Relaxed structures from a DFT study of WC (P-6m2); WC-type structure, in uniaxial strain normal to (11-20)

They can include metastable forms, forms that only their symmetry keeps from distorting, and reference structures, such as a clean host or a free molecule. Many lattices were held, and may come from another functional.

The crystal (WC), relaxed in r2SCAN with its uniaxial tensile strain held at 1.2% and no other strain:
{"group": "Amm2", "cell": {"a": 2.836, "b": 2.947, "c": 5.043}, "sites": [["C", "2b", 0.5, 0, 0.3337], ["W", "2a", 0, 0, 0.9997]]}

The crystal (WC), relaxed in r2SCAN with its uniaxial tensile strain held at 3% and no other strain:
{"group": "Amm2", "cell": {"a": 2.836, "b": 2.999, "c": 5.043}, "sites": [["C", "2b", 0.5, 0, 0.3342], ["W", "2a", 0, 0, 0.9991]]}

The crystal (WC), relaxed in r2SCAN with its uniaxial tensile strain held at 6% and no other strain:
{"group": "Amm2", "cell": {"a": 2.836, "b": 3.087, "c": 5.043}, "sites": [["C", "2b", 0.5, 0, 0.3347], ["W", "2a", 0, 0, 0.9987]]}

The crystal (WC), relaxed in r2SCAN with its uniaxial tensile strain held at 9% and no other strain:
{"group": "Amm2", "cell": {"a": 2.836, "b": 3.174, "c": 5.043}, "sites": [["C", "2b", 0.5, 0, 0.3351], ["W", "2a", 0, 0, 0.9983]]}

The crystal (WC), relaxed in r2SCAN with its uniaxial tensile strain held at 12% and no other strain:
{"group": "Amm2", "cell": {"a": 2.836, "b": 3.261, "c": 5.043}, "sites": [["C", "2b", 0.5, 0, 0.3349], ["W", "2a", 0, 0, 0.9984]]}

The crystal (WC), relaxed in r2SCAN with its uniaxial tensile strain held at 15% and no other strain:
{"group": "Amm2", "cell": {"a": 2.836, "b": 3.349, "c": 5.043}, "sites": [["C", "2b", 0.5, 0, 0.3346], ["W", "2a", 0, 0, 0.9987]]}

The crystal (WC), relaxed in r2SCAN with its uniaxial tensile strain held at 18% and no other strain:
{"group": "Amm2", "cell": {"a": 2.836, "b": 3.436, "c": 5.043}, "sites": [["C", "2b", 0.5, 0, 0.3342], ["W", "2a", 0, 0, 0.9992]]}

The crystal (WC), relaxed in r2SCAN with its uniaxial tensile strain held at 21% and no other strain:
{"group": "Amm2", "cell": {"a": 2.836, "b": 3.523, "c": 5.043}, "sites": [["C", "2b", 0.5, 0, 0.3332], ["W", "2a", 0, 0, 0.0001]]}

The crystal (WC), relaxed in r2SCAN with its uniaxial tensile strain held at 24% and no other strain:
{"group": "Amm2", "cell": {"a": 2.836, "b": 3.611, "c": 5.043}, "sites": [["C", "2b", 0.5, 0, 0.3319], ["W", "2a", 0, 0, 0.0015]]}

The crystal (WC), relaxed in r2SCAN with its uniaxial tensile strain held at 30% and no other strain:
{"group": "Amm2", "cell": {"a": 2.836, "b": 3.785, "c": 5.043}, "sites": [["C", "2b", 0.5, 0, 0.3287], ["W", "2a", 0, 0, 0.0046]]}

The crystal (WC), relaxed in r2SCAN with its uniaxial tensile strain held at 33% and no other strain:
{"group": "Amm2", "cell": {"a": 2.836, "b": 3.873, "c": 5.043}, "sites": [["C", "2b", 0.5, 0, 0.3269], ["W", "2a", 0, 0, 0.0064]]}

The crystal (WC), relaxed in r2SCAN with its uniaxial tensile strain held at 36% and no other strain:
{"group": "Amm2", "cell": {"a": 2.836, "b": 3.96, "c": 5.043}, "sites": [["C", "2b", 0.5, 0, 0.3248], ["W", "2a", 0, 0, 0.0085]]}

The crystal (WC), relaxed in r2SCAN with its uniaxial tensile strain held at 27% and no other strain:
{"group": "Amm2", "cell": {"a": 2.836, "b": 3.698, "c": 5.043}, "sites": [["C", "2b", 0.5, 0, 0.3305], ["W", "2a", 0, 0, 0.0029]]}

The crystal (WC), relaxed in PBEsol with its uniaxial tensile strain held at 1.2% and no other strain:
{"group": "Amm2", "cell": {"a": 2.828, "b": 2.934, "c": 5.022}, "sites": [["C", "2b", 0.5, 0, 0.3338], ["W", "2a", 0, 0, 0.9996]]}

The crystal (WC), relaxed in PBEsol with its uniaxial tensile strain held at 3% and no other strain:
{"group": "Amm2", "cell": {"a": 2.828, "b": 2.986, "c": 5.022}, "sites": [["C", "2b", 0.5, 0, 0.3344], ["W", "2a", 0, 0, 0.999]]}

The crystal (WC), relaxed in PBEsol with its uniaxial tensile strain held at 6% and no other strain:
{"group": "Amm2", "cell": {"a": 2.828, "b": 3.073, "c": 5.022}, "sites": [["C", "2b", 0.5, 0, 0.3351], ["W", "2a", 0, 0, 0.9983]]}

The crystal (WC), relaxed in PBEsol with its uniaxial tensile strain held at 9% and no other strain:
{"group": "Amm2", "cell": {"a": 2.828, "b": 3.16, "c": 5.022}, "sites": [["C", "2b", 0.5, 0, 0.3356], ["W", "2a", 0, 0, 0.9977]]}

The crystal (WC), relaxed in PBEsol with its uniaxial tensile strain held at 12% and no other strain:
{"group": "Amm2", "cell": {"a": 2.828, "b": 3.247, "c": 5.022}, "sites": [["C", "2b", 0.5, 0, 0.3357], ["W", "2a", 0, 0, 0.9977]]}

The crystal (WC), relaxed in PBEsol with its uniaxial tensile strain held at 15% and no other strain:
{"group": "Amm2", "cell": {"a": 2.828, "b": 3.334, "c": 5.022}, "sites": [["C", "2b", 0.5, 0, 0.3356], ["W", "2a", 0, 0, 0.9978]]}

The crystal (WC), relaxed in PBEsol with its uniaxial tensile strain held at 18% and no other strain:
{"group": "Amm2", "cell": {"a": 2.828, "b": 3.421, "c": 5.022}, "sites": [["C", "2b", 0.5, 0, 0.3353], ["W", "2a", 0, 0, 0.9981]]}

The crystal (WC), relaxed in PBEsol with its uniaxial tensile strain held at 21% and no other strain:
{"group": "Amm2", "cell": {"a": 2.828, "b": 3.508, "c": 5.022}, "sites": [["C", "2b", 0.5, 0, 0.3347], ["W", "2a", 0, 0, 0.9986]]}

The crystal (WC), relaxed in PBEsol with its uniaxial tensile strain held at 24% and no other strain:
{"group": "Amm2", "cell": {"a": 2.828, "b": 3.595, "c": 5.022}, "sites": [["C", "2b", 0.5, 0, 0.3336], ["W", "2a", 0, 0, 0.9998]]}

The crystal (WC), relaxed in PBEsol with its uniaxial tensile strain held at 30% and no other strain:
{"group": "Amm2", "cell": {"a": 2.828, "b": 3.769, "c": 5.022}, "sites": [["C", "2b", 0.5, 0, 0.3306], ["W", "2a", 0, 0, 0.0027]]}

The crystal (WC), relaxed in PBEsol with its uniaxial tensile strain held at 33% and no other strain:
{"group": "Amm2", "cell": {"a": 2.828, "b": 3.856, "c": 5.022}, "sites": [["C", "2b", 0.5, 0, 0.329], ["W", "2a", 0, 0, 0.0044]]}

The crystal (WC), relaxed in PBEsol with its uniaxial tensile strain held at 36% and no other strain:
{"group": "Amm2", "cell": {"a": 2.828, "b": 3.943, "c": 5.022}, "sites": [["C", "2b", 0.5, 0, 0.3271], ["W", "2a", 0, 0, 0.0062]]}

The crystal (WC), relaxed in PBEsol with its uniaxial tensile strain held at 27% and no other strain:
{"group": "Amm2", "cell": {"a": 2.828, "b": 3.682, "c": 5.022}, "sites": [["C", "2b", 0.5, 0, 0.3322], ["W", "2a", 0, 0, 0.0011]]}

The crystal (WC), relaxed in RPBE with its uniaxial tensile strain held at 1.2% and no other strain:
{"group": "Amm2", "cell": {"a": 2.857, "b": 2.969, "c": 5.081}, "sites": [["C", "2b", 0.5, 0, 0.3337], ["W", "2a", 0, 0, 0.9996]]}

The crystal (WC), relaxed in RPBE with its uniaxial tensile strain held at 3% and no other strain:
{"group": "Amm2", "cell": {"a": 2.857, "b": 3.021, "c": 5.081}, "sites": [["C", "2b", 0.5, 0, 0.3342], ["W", "2a", 0, 0, 0.9991]]}

The crystal (WC), relaxed in RPBE with its uniaxial tensile strain held at 6% and no other strain:
{"group": "Amm2", "cell": {"a": 2.857, "b": 3.109, "c": 5.081}, "sites": [["C", "2b", 0.5, 0, 0.3348], ["W", "2a", 0, 0, 0.9985]]}

The crystal (WC), relaxed in RPBE with its uniaxial tensile strain held at 9% and no other strain:
{"group": "Amm2", "cell": {"a": 2.857, "b": 3.197, "c": 5.081}, "sites": [["C", "2b", 0.5, 0, 0.3349], ["W", "2a", 0, 0, 0.9984]]}

The crystal (WC), relaxed in RPBE with its uniaxial tensile strain held at 12% and no other strain:
{"group": "Amm2", "cell": {"a": 2.857, "b": 3.285, "c": 5.081}, "sites": [["C", "2b", 0.5, 0, 0.3351], ["W", "2a", 0, 0, 0.9983]]}

The crystal (WC), relaxed in RPBE with its uniaxial tensile strain held at 15% and no other strain:
{"group": "Amm2", "cell": {"a": 2.857, "b": 3.373, "c": 5.081}, "sites": [["C", "2b", 0.5, 0, 0.3349], ["W", "2a", 0, 0, 0.9985]]}

The crystal (WC), relaxed in RPBE with its uniaxial tensile strain held at 18% and no other strain:
{"group": "Amm2", "cell": {"a": 2.857, "b": 3.462, "c": 5.081}, "sites": [["C", "2b", 0.5, 0, 0.3344], ["W", "2a", 0, 0, 0.9989]]}

The crystal (WC), relaxed in RPBE with its uniaxial tensile strain held at 21% and no other strain:
{"group": "Amm2", "cell": {"a": 2.857, "b": 3.55, "c": 5.081}, "sites": [["C", "2b", 0.5, 0, 0.3337], ["W", "2a", 0, 0, 0.9997]]}

The crystal (WC), relaxed in RPBE with its uniaxial tensile strain held at 24% and no other strain:
{"group": "Amm2", "cell": {"a": 2.857, "b": 3.638, "c": 5.081}, "sites": [["C", "2b", 0.5, 0, 0.3323], ["W", "2a", 0, 0, 0.001]]}

The crystal (WC), relaxed in RPBE with its uniaxial tensile strain held at 30% and no other strain:
{"group": "Amm2", "cell": {"a": 2.857, "b": 3.814, "c": 5.081}, "sites": [["C", "2b", 0.5, 0, 0.3289], ["W", "2a", 0, 0, 0.0044]]}

The crystal (WC), relaxed in RPBE with its uniaxial tensile strain held at 33% and no other strain:
{"group": "Amm2", "cell": {"a": 2.857, "b": 3.902, "c": 5.081}, "sites": [["C", "2b", 0.5, 0, 0.3271], ["W", "2a", 0, 0, 0.0062]]}

The crystal (WC), relaxed in RPBE with its uniaxial tensile strain held at 27% and no other strain:
{"group": "Amm2", "cell": {"a": 2.857, "b": 3.726, "c": 5.081}, "sites": [["C", "2b", 0.5, 0, 0.3307], ["W", "2a", 0, 0, 0.0026]]}
